First-principles data

At the PBEsol level, orthorhombic CoFe in Pmm2 (-3% (001) biaxial strain) shows a DOS within ~0.2 eV of EF of 0.944 states/eV per atom, a DOS spin polarization near EF of -56.29 %, a largest single-site spin moment (m_max) of 2.548 μB and a ⟨σ∥⟩ (tension positive) of -15.21 GPa. Measurements on unstrained CoFe (Pm-3m) find an ordered moment of 2.9 μB (for Fe, ordered alloy, neutron diffraction and magnetometer).

According to LDA, monoclinic WReS4 in Pm (remark: doubtful: it includes the strain energy of another functional's geometry) has a ΔHf of -0.8 eV per atom.

At the r2SCAN level, orthorhombic LaZrNO2 in Pmma (pressurized to 2.5 GPa) shows a cell parameter a of 5.965 Å, a cell length b of 3.971 Å, a unit-cell parameter c of 6.010 Å, a ρ of 6.442 g cm⁻³, an average nearest-neighbor distance of 2.149 Å and a distance from lanthanum to the closest atom in its first coordination shell of 2.412 Å.

According to GW (G₀W₀@PBE), BaSrTi2O6 in P4/mmm has a computed bandgap of 3.3 eV. When Ba0.5Sr0.5TiO3 (alloy, Pm-3m) is measured, the optical gap is 3.05 eV (film, spin-coated at 5500 rpm on Si(100), annealed 850 C, reflectance Tauc plot).

According to r²SCAN+rVV10, monoclinic HfSnS4 in P2/m (+3% (100) biaxial strain) has a lowest optical-branch frequency at the BZ center (negative for an imaginary mode) of 48.12 cm⁻¹.

According to HSE06@PBE, orthorhombic GaB3N2P2 in Pmm2 has a computed lowest direct bandgap of 2.250 eV.

At the vdW-DF-cx level, MnCo in Pm-3m shows a stiffness matrix element C12 of 164.1 GPa, a stiffness matrix element C44 of 140.9 GPa, a largest single-site spin moment (m_max) of 2.685 μB, a ν (Hill average) of 0.282, a vL (polycrystal) of 6.542 km/s and a speed of sound (shear waves, polycrystal) of 3.607 km/s.

According to revTPSS, LaYLu2O6 in Pm (-1% uniaxial strain along [100]) has a computed lowest direct bandgap of 3.581 eV.

According to MACE-MPA-0 (machine-learned potential), cubic Ni4Ti3Al in Im-3m has a ΔHf of -0.4 eV per atom.

According to PET-OMAD-S (machine-learned potential), tetragonal Zn2STe in P-4m2 (-3% (001) biaxial strain) has a mean atomic volume of 23 Å3/atom.

At the PET-OMAD-S (machine-learned potential) level, HfZrN2 in P-6m2 (-2% biaxial strain in the (0001) plane) shows an energy difference ΔE with respect to the unstrained lattice of 15.65 meV/atom and a ⟨σ∥⟩ (tension positive) of -10.94 GPa.

According to PBEsol, wurtzite ZnTe in P63mc (+3% biaxial strain in the (0001) plane, other dimensions held) (remark: doubtful) has a static relative permittivity of 12. Experiment gives unstrained ZnTe (sphalerite, F-43m) a static permittivity of 9.67.